DFT results

a Si vacancy with added 4 H near the interface of pseudomorphic Si0.75Ge0.25 on Si(001), 3.4 Å into the Si0.75Ge0.25 from interface 1; HSE06 (remark: one site in one model; not checked against measurements); E_b(4 H), free-atom reference, positive if bound, E_F = E_VBM + E_g/2 of Si0.75Ge0.25 11.71 eV; binding energy relative to 4 free H atoms (positive if bound), Fermi level at the CBM of Si0.75Ge0.25 10.80 eV